First-principles data

Formula  Space group  Case  Theory  Remark  Result
CrB-type TaB  -  titanium at the tantalum position, substitution level 1/14  PBEsol  -  substitution energy -0.38 eV
Mg₂Zn₅STe₆  R3m, #160  neutral tellurium vacancy (site 1 of 6), supercell size: 42 atoms  HSE06  -  theoretical widest gap near the Fermi level 1.619 eV; theoretical gap between filled and empty levels 1.619 eV
PdIrTe3  Cmc21  -  BEEF-vdW  -  formation energy -0.25 eV/atom
ordered YTe₀.₅Se₀.₅(110)  P4mm, #99  5.8 Å thick film  PBEsol  -  work function 3.28 eV
Sc2Pt4AlSi  Amm2  -  mBEEF  doubtful: it includes the strain energy of another functional's geometry  formation energy -1.26 eV/atom
Cd₄Hg₂Se₅Te  Cm, #8  neutral tellurium on the selenium site (site 5 of 5), pure-element reservoirs, 36-atom supercell  r2SCAN  -  formation energy 0.38 eV
AlIn₂Ga₃As₂Sb₄  C222, #21  -  HSE06  -  theoretical band gap 0.00 eV
Ti6AuGa5  Immm  -  PBEsol  -  elastic Debye temperature 392.1 K
MnPd₃Ga₂  P4/mmm, #123  -  PBEsol+DMFT  -  largest lasting moment of a d shell in the paramagnet 3.943 μB; largest instantaneous moment of a d shell 4.018 μB
La₂PdGa₁₀(101)  I4/mmm, #139  4.3 Å thick film  r2SCAN  -  work function 4.05 eV
Sc₄RhPt₂Zn(10-10)  R-3m, #166  6.6 Å thick film  r2SCAN  -  surface energy 1.56 J/m2
CsRhSe₂  P-3m1, #164  -  SevenNet-0 (machine-learned potential)  -  formation energy -0.67 eV/atom